Computed values

| formula | case | functional | clamped-ion e33 [C/m²] | ion-relaxation contribution to e33 [C/m²] | frozen-ion elastic constant C33 [GPa] |
|---|---|---|---|---|---|
| ZrO2:(Ba,Nb) in the polar Pca2₁ phase, on 3.12% and 6.25% of cation sites respectively | σ = 0, Zr29Nb2BaO64 SQS (one configuration), monodomain, direction 1 = longest axis, direction 3 = +P defined from the fluorite structure | r2SCAN+rVV10 | 0.66 | -2.48 | 413 |